Simulation summary

When Zr on Hf's site next to interstitial N in monoclinic HfO2 (P21/c) (charge +2, spin 1/2, about C1 symmetry, nucleus: Hf with 7 O at 2.03 to 2.43 Å, 3.28 Å from the atom with the most spin) is calculated with DD-PBE0 on HSE06 geometries (remark: the isotropic part lacks core polarization), the isotropic hyperfine coupling constant of ¹⁷⁷Hf is 10.4 MHz and the ¹⁷⁷Hf dipolar HFC A_dip (A∥ = A_iso + 2A_dip) is 1.22 MHz.